DFT results

Calculations on Na₄Cl₃F (Pm3̄m) with PBE+D3(BJ) (remark: doubtful: the cell and its end members may not have kept one structure) yield a mixing energy relative to NaCl and NaF in the Fm3̄m structure of 82.79 meV per atom.